{"compound": "Ba8ZrTi7O24", "space_group": "I4mm, tetragonal", "method": "HSE06", "calculated band gap [eV]": 3.39}